Simulation summary

| Crystal | Symmetry | Case | Functional | Remark | Harmonic wavenumber [cm-1] |
|---|---|---|---|---|---|
| bixbyite In2O3 | Ia-3 | N on O's site next to Si on In's site, charge +3, C1 symmetry, local vibrational mode: the 3rd highest of 6 | RPBE at r2SCAN's lattice | its lab check passed, but had no case like this | 721 |
| (101) surface of α-cristobalite SiO2 with 4.9 Q³ silanols/nm² | - | band of the O-H stretch of OH bonded to Hf (the highest in wavenumber of 3 such; one mode per cell) at the reacting site before the step Hf-O-H* + ZrCl4 → Hf-O-ZrCl3* + HCl (earlier: HfCl4 binds at O-H and loses Cl as HCl, then H2O replaces the grafted group's Cl with OH, releasing HCl (three times)), 1.6 nm² supercell | rev-vdW-DF2 | such values missed their lab check in r2SCAN+rVV10 | 3804 |